{"formula": "tetragonal Th4GeSe3", "sg": "I4/mmm, no. 139", "xc": "r²SCAN", "elongation of the equilibrium shape": 1.1, "flatness of the equilibrium shape": 1, "share of the equilibrium shape on its main form of face [%]": 68, "mean surface energy of the equilibrium shape [J/m²]": 0.76, "formation energy of a 5 nm particle [eV per atom]": -1.378, "share of the equilibrium shape on {001} [%]": 31.1}
{"formula": "monoclinic As4Se2S3", "sg": "C2/c, no. 15", "xc": "HSE06", "calculated least direct gap [eV]": 1.58, "calculated band gap with spin-orbit coupling [eV]": 1.38}
{"formula": "tetragonal ZrZn2Sn", "sg": "P4/mmm, no. 123", "case": "(221) slab", "xc": "r²SCAN", "surface energy [J/m²]": 1.15}
{"formula": "rhombohedral Hf5Al2C3", "sg": "R-3m, no. 166", "xc": "r2SCAN, for its lowest face", "surface energy [J/m²]": 2.02, "work function [eV]": 3.79}
{"formula": "trigonal K2Pb2Ge2O7", "sg": "P-3, no. 147", "xc": "HSE06", "calculated least direct gap [eV]": 4.44, "calculated band gap with spin-orbit coupling [eV]": 4.14, "density [g/cm³]": 5.31, "energy above competing phases [meV/atom]": -49}
{"formula": "monoclinic CoNiSb6", "sg": "C2/m, no. 12", "xc": "r²SCAN", "calculated band gap [eV]": 0.00}
{"formula": "MgTi2N3", "sg": "Pnma", "case": "(203) surface", "xc": "r²SCAN", "surface energy [J/m²]": 1.31}
{"formula": "tetragonal LaRh2Sb2", "sg": "P4/nmm, no. 129", "xc": "r²SCAN", "remark": "the magnetic order is undecided", "net moment [μB per atom]": 0.00}